Calculated properties

InGaZnO4 (P2/m), defect pair of the O self-interstitial and Hf replacing In, Ga and Zn ordered in rows, charge 0, spin 1/2, on the In site with 6 O at a mean 2.19 Å, about Cs symmetry, nucleus: O with 1 O at 2.02 Å, 1 Zn at 2.07 Å, 1 Hf at 2.08 Å and 1 In at 2.08 Å, part of the defect and with the most spin, mean of 2 alike by r2SCAN on HSE06 geometries (remark: this charge is never the stable one; in a test radical the isotropic part was over 25% off the all-electron value) -> ¹⁷O A_iso -89.0 MHz, electron–nuclear dipolar coupling constant T for ¹⁷O (A∥ = A_iso + 2T) -79.8 MHz